Q: What does scalar-relativistic r²SCAN give for a two-atom system of uncharged Ti and Ba in free space (lowest electronic state found, spin-unrestricted)?
A: The ⟨S**2⟩ at r = 2.2 Å is 6.09, the ⟨S**2⟩ at r = 2.4 Å is 6.11 and the ⟨S**2⟩ at r = 2.6 Å is 6.12.

Task: estimate the scalar-relativistic r²SCAN result for a two-atom system of uncharged Rb and Hf in free space (lowest electronic state found, spin-unrestricted).
Answer: ⟨S**2⟩ at r = 0.8 Å 0.76, ⟨S**2⟩ at r = 0.9 Å 0.76, ⟨S**2⟩ at r = 1 Å 0.75, ⟨S**2⟩ at r = 1.1 Å 0.75, ⟨S**2⟩ at r = 1.2 Å 0.75 and ⟨S**2⟩ at r = 1.3 Å 3.76